When GeScSbSe$_{4}$ (space group No. 119) is calculated with PBEsol, the E$_{f}$ is -0.7 eV per atom. When In$_{3}$Al$_{3}$N$_{4}$As$_{2}$ (space group No. 156) is calculated with PBE+D3 (remark: doubtful: it includes the strain energy of another functional's geometry), the E$_{f}$ is -0.5 eV per atom. We ran RPBE on BaSrTi$_{2}$S$_{6}$ (space group No. 187) (remark: doubtful: it includes the strain energy of another functional's geometry) and found that its E$_{f}$ is -1.7 eV per atom. When Cu$_{2}$RhCoAl$_{4}$ (space group No. 123) is calculated with SevenNet-l3i5 (machine-learned potential), the E$_{f}$ is -0.6 eV per atom. We ran PBE on Sr$_{3}$TiRuO$_{7}$ (space group No. 107) and found that its E$_{f}$ is -2.6 eV per atom. When Al$_{5}$Sb$_{3}$As$_{2}$ (space group No. 119) is calculated with PET-OMat-S (machine-learned potential), the E$_{f}$ is -0.3 eV per atom. When SiSn (space group No. 221) is calculated with MACE-MPA-0 (machine-learned potential), the E$_{f}$ is 0.5 eV per atom. When Be$_{3}$CdS$_{2}$Se$_{2}$ (space group No. 160) is calculated with PBEsol, the E$_{f}$ is -0.7 eV per atom. We ran r²SCAN on W3MoO12 (space group P4/mmm) and found that its E$_{f}$ is -2.2 eV per atom. We ran LDA on InGa3S4 (space group P3m1) and found that its E$_{f}$ is -0.8 eV per atom. When Ba2Bi2Te5 (space group P-3m1) is calculated with LDA, the E$_{f}$ is -0.6 eV per atom. We ran revTPSS on Cd$_{3}$SeTe$_{2}$ (space group No. 8) (Cm configuration, 39% heteroatomic pairs) (remark: doubtful: it includes the strain energy of another functional's geometry) and found that its E$_{f}$ is -0.4 eV per atom.